DFT results

Within r2SCAN+rVV10, the α-PbO2-type polymorph of TiO2 with 2 Sb-for-Ti and 2 N-for-O substitutions in 8 f.u. (lowest arrangement found, stress-free, space group Pc) (remark: not checked against measurements; the α-PbO2-type cell's phonons weren't tested) is found to have a ⟨Sb–X⟩ bond length of 2.014 Å, an effective CN of Sb atoms of 6, a ⟨Ti–X⟩ bond length of 1.951 Å and an effective CN of Ti atoms of 5.5.